rSCAN run on silver vanadium telluride (Ag3VTe4) (P-43m, No. 215), +2% biaxial strain in the (110) plane finished: calculated Eg (direct) = 0.635 eV
r2SCAN meta-GGA run on barium tantalum oxide (BaTaO3) (P4/mmm, No. 123) finished: average DOS within approximately ±0.4 eV of the Fermi level = 0.236 states/eV per atom
CHGNet 0.3.0 (machine-learned potential) run on Cr2Mn (Cmcm), -1.6% biaxial strain in the (010) plane finished: average volume per atom = 11.3 Å³ per atom
PET-MAD-S 1.6 (machine-learned potential) run on La2SrS2F4 (I4/mmm, No. 139), +0.5% biaxial strain in the (001) plane finished: E(ε) − E(0) = 0.406 meV per atom, half-trace of the in-plane stress tensor (compression negative) = 0.710 GPa
PBE0 run on calcium magnesium phosphide (CaMg5P4) (P-3m1, No. 164) finished: calculated Eg (direct) = 3.475 eV
revTPSS run on yttrium scandium indium nitride (Y2ScInN4) (Pmm2, No. 25), -3.6% uniaxial strain along [001] finished: E(ε) − E(0) = 17.94 meV per atom, tension-positive uniaxial stress = -11.81 GPa
GGA-PBEsol run on NiCo2Si3P6 (C2, No. 5) finished: lowest Γ-point phonon frequency excluding acoustic modes (imaginary reported as negative) = 52.62 1/cm
HSE06 hybrid DFT run on niobium tungsten tin phosphide (NbWSnP) (Imm2, No. 44) finished: average volume per atom = 17.5 Å³ per atom
r2SCAN meta-GGA run on Ge3Si4 (R-3m) finished: average volume per atom = 21.1 Å³ per atom
GGA-PBEsol run on Zn4Mg3S5Se2 (R3m, No. 160) finished: total (electronic + ionic) dielectric constant = 8.4
EAM (force field) run on B19 PtMo finished: average volume per atom = 16.0 Å³ per atom
HSE06 hybrid DFT run on Pt8Ni2ZnHg intermetallic (I4/mmm, No. 139) finished: total magnetic moment per atom = 0.30 Bohr magnetons per atom
PET-OMAD-S (machine-learned potential) run on Al2InGa2As5 (Cm) finished: Voigt–Reuss–Hill shear modulus = 32.86 GPa, Young's modulus E in the Hill approximation = 83.76 GPa, frequency of the highest optical mode at Γ in the computed cell = 348.0 1/cm, mixing enthalpy with respect to Imm2 Al3Ga2As5 and Imm2 In3Ga2As5 = 3.269 meV per atom, VRH Poisson's ratio = 0.275, estimated Vickers hardness (empirical correlation) = 4.962 GPa
GGA-PBEsol run on Ag2HgGeSe2Te2 (Fmm2) finished: heat of formation = -0.10 eV per atom
GGA-PBEsol run on Sr2AlNbO6 (I4/m) finished: heat of formation = -3.10 eV per atom
PET-OMAD-S+D3(BJ) (machine-learned potential) run on cesium scandium sulfide (CsScS2) (P6_3/mmc, No. 194) finished: elastic stiffness c44 = 34.59 GPa, VRH Poisson's ratio = 0.247, longitudinal sound velocity vl (polycrystalline) = 4.899 km s⁻¹, transverse acoustic velocity vT in polycrystalline form = 2.839 km s⁻¹, elastic-constant Debye temperature TD = 326.4 K
DFT-LDA run on francium gold selenide (FrAuSe) (Cmcm, No. 63) finished: average electron effective mass = 0.19 m₀
HISS run on hexagonal Sb2Te (P-3m1, No. 164), +1.6% uniaxial strain along [1-100] (remark: doubtful) finished: calculated VBM–CBM gap = 0.23 eV
SOGGA run on indium mercury bismuth antimonide (InHgBi2Sb2) (Pm, No. 6) finished: average DOS within approximately ±0.2 eV of the Fermi level = 0.490 states/eV per atom
B1WC run on AlGaZnS2O2 (C2, No. 5), +1% biaxial strain in the (001) plane finished: average volume per atom = 16.3 Å³ per atom
HSE06 hybrid DFT run on potassium sodium oxide (K3NaO2) (P-4m2, No. 115) finished: average volume per atom = 20.2 Å³ per atom
r2SCAN+rVV10 run on MoTaS3Te (P3m1, No. 156), -2% biaxial strain in the (0001) plane (remark: doubtful: a missing or small moment may come from starting with too little spin, or none) finished: total magnetic moment per atom = 0.00 Bohr magnetons per atom
LAK run on VCu intermetallic (Cmmm, No. 65) finished: calculated VBM–CBM gap = 0.00 eV
r2SCANh run on barium zirconium lead oxide (Ba4Zr3PbO12) (Im-3m, No. 229), +1.6% uniaxial strain along [111] finished: average volume per atom = 15.0 Å³ per atom
HSE12 run on PdIn2 (I4/mcm) finished: compression modulus = 84 GPa
SevenNet-l3i5 (machine-learned potential) run on titanium zinc cobalt nitride (Ti4ZnCoN2) (Amm2, No. 38) finished: heat of formation = -1.04 eV per atom
r2SCAN+D3(BJ)-ATM run on In3Li intermetallic (Pm-3m, No. 221) finished: heat of formation = -0.20 eV per atom
HSE06 hybrid DFT run on Cu3Al2 intermetallic (I4/mmm, No. 139) finished: average DOS within approximately ±0.2 eV of the Fermi level = 0.174 states/eV per atom
PET-OMat-S (machine-learned potential) run on lithium yttrium scandium sulfide (Li2YScS4) (P2/m, No. 10) finished: Voigt–Reuss–Hill shear modulus = 30.78 GPa, Young's modulus E in the Hill approximation = 76.79 GPa, frequency of the highest optical mode at Γ in the computed cell = 329.2 1/cm, VRH Poisson's ratio = 0.247, longitudinal sound velocity vl (polycrystalline) = 5.548 km s⁻¹, transverse acoustic velocity vT in polycrystalline form = 3.214 km s⁻¹
r2SCAN meta-GGA run on NiMoO3 (R-3), +1% biaxial strain in the (0001) plane (remark: without LO-TO splitting) finished: maximum zone-center phonon frequency (no LO-TO splitting) = 656 1/cm
r2SCAN meta-GGA run on calcium lanthanum tantalum oxide (Ca2LaTaO6) (R-3, No. 148), +0.8% biaxial strain in the (0001) plane finished: calculated Eg (direct) = 4.389 eV
B3LYP run on tetragonal GeO2, +2% uniaxial strain along [110] finished: calculated VBM–CBM gap = 3.84 eV [experiment: unstrained GeO2 (rutile, P42/mnm): band gap = 4.68 eV]